Task: estimate the vdW-DF-cx result for Ni3AlZn2Ga (C2/m) (under biaxial strain of -0.8% in the (010) plane).
Answer: density of states within about 0.2 eV of the Fermi level 0.499 states/eV per atom

Task: estimate the r²SCAN+D3(BJ) result for TiSe2 (R-3m) (+2.4% equibiaxial strain in (0001), other strain components zero) (remark: doubtful: the average over energy may be far from the value at the Fermi level itself, and can even change the other way).
Answer: density of states within about 0.2 eV of the Fermi level 0.164 states/eV per atom

Task: estimate the PBEsol result for FeHgO (C2/m) (ferromagnetic (010) planes stacked antiferromagnetically) (remark: doubtful: the cells may differ in a second way, such as a distortion that only some of them made, so their differences needn't come from the stated change).
Answer: density of states within about 0.2 eV of the Fermi level 0.921 states/eV per atom and energy relative to the ferromagnetic start 23.97 meV per Fe atom

Q: What does vdW-DF-cx give for ZnPbH6 (R-3m) (at the lattice parameters of NiPbH6)?
A: The density of states within about 0.2 eV of the Fermi level is 0.180 states/eV per atom.